r2SCAN meta-GGA gives a Ta-for-Al substitution (TaAl) in ordered Ga$_{0.75}$Al$_{0.25}$P (P-43m) (atomically ordered alloy) (remark: this charge state isn't settled) a d$_{min}$(Ta–P), q = -1 of 2.41 Å and an off-center displacement of Ta (charge state -1) of 0.00 Å.